Simulation summary

Compound & Symmetry & Functional & Result \\
\hline
SrCa4Al5Sn & P-6m2 & r2SCAN meta-GGA & average Sr Bader charge 1.22 e; average Ca Bader charge 1.29 e; average Al Bader charge -0.82 e; average Sn Bader charge -2.31 e \\
Cs3Rb4NaI8 & R-3m & r²SCAN+rVV10 & Na quadrupolar coupling constant C$_{Q}$ (absolute value) 0.181 MHz; highest nuclear quadrupole resonance frequency of sodium 0.090 MHz \\
IrScGe & Pnma, No. 62 & r2SCAN meta-GGA & closest Ir–Ge contact distance 2.49 angstrom; closest Sc–Ge contact distance 2.83 angstrom \\
WMn2P12 & C2/c & r²SCAN shifted to the HSE06 gap & refractive index n for 589 nm light polarised at 49° to the c axis 4.59; refractive index along the b axis at 589 nm 4.82; refractive index at 589 nm in a direction 23° from the a axis 4.91 \\